Calculated properties

| Compound | Space group | Case | Method | Result |
|---|---|---|---|---|
| FeCo₂Ga₄ | I4/mmm | +1.2% biaxial strain in the (001) plane | DFT-PBEsol | largest on-site spin moment 0.000 μB; E_strain 2.332 meV/atom; ⟨σ∥⟩ (tension positive) 2.601 GPa; spin polarisation near the Fermi level -6.15 % |
| CuGaSi₂O₆ | R3 | -2% biaxial strain in the (0001) plane | SevenNet-l3i5 (machine-learned potential) | E_strain 10.91 meV/atom; ⟨σ∥⟩ (tension positive) -9.761 GPa |